First-principles data

Calculations on Hf2Cr2C3 (space group C2/m, monoclinic) with r2SCAN+rVV10 yield a shear modulus of 146 GPa and a Young's modulus of 351 GPa.
Calculations on 2H-TaS2 (space group P63/mmc) with r2SCAN+rVV10 yield a shear modulus of 33 GPa and a Young's modulus of 83 GPa.